First-principles data

GGA-PBEsol predicts that the band of the antisymmetric C-H stretch of CH3 bonded to N (the 3rd highest in wavenumber of 3 such; one mode per cell) at the reacting site after the step Hf-O-H* + SiH(NMe2)3 → Hf-O-SiH(NMe2)2* + HNMe2 (earlier: HfCl4 binds at O-H and loses Cl as HCl, then H2O replaces the grafted group's Cl with OH, releasing HCl (three times)) on Q³ α-cristobalite SiO2(101) surface (4.9 SiOH nm⁻²) (in-plane cell area of 1.6 nm²) (remark: such values missed their lab check in r2SCAN+rVV10; the product may have lower forms) has a wave number (harmonic) of 2936 cm-1.

r2SCAN+rVV10 predicts that the band of the rock of CH3 bonded to Al (mixed with the Al-C stretch of CH3 bonded to Al; the 3rd highest in wavenumber of 4 such; one mode per cell) at the reacting site before the step AlMe2* → AlMe* + Me* (earlier: AlMe3 monomer dissociates at its bond to Me) on bare amorphous InGaZnO4 (1.2 nm² cell) (remark: such values missed their lab check in r2SCAN+rVV10; one small patch, and a learned potential made the glass) has a wave number (harmonic) of 624 cm-1.